When K2FeGeO4 (I-4) is calculated with r2SCAN+U, the mean atomic volume is 15.2 Å3/atom.
We ran r2SCAN+rVV10 on the (101̄1) surface of Rh₃InBi₂ (#191) and found that its surface energy per unit area is 1.18 J m-2.
We ran Boltzmann equation in r2SCAN+rVV10 on ZrTiRu₄Sn₂ (#123) (temperature: 300) (remark: without scattering by electrons) and found that its average κ_lat (r2SCAN+vdW, 300 K) is 18.7 W/(m·K), its lowest principal lattice thermal conductivity at 300 K from the phonon Boltzmann equation with r2SCAN force constants is 17.98 W/(m·K) and its κ_ph anisotropy ratio (max/min, 300 K, r2SCAN-BTE) is 1.06.
We ran HSE06 on Li₄Mo₃CrSi₄B₄P₁₆ (#160) and found that its maximum local magnetic moment is 1.47 μ_B and its magnetisation μ_0M is 0.00 T.
When Lu2IBr5 (Fdd2) is calculated with r²SCAN, the calculated energy band gap is 4.13 eV.
We ran r²SCAN on thallium tribromide (#66) and found that its B_0 is 10 GPa.
When Rb3CuO2 (P41212) (temperature: 300) is calculated with Boltzmann equation in PET-MAD, on a structure that the potential relaxed and DFT didn't, the MLIP-BTE average phonon linewidth normalized by frequency at 300 K is 20.60 %.
We ran PBEsol on the (202̄1) surface of CrTc₂C₂ (#194) (nonmagnetic calculation) and found that its workfunction is 4.91 eV.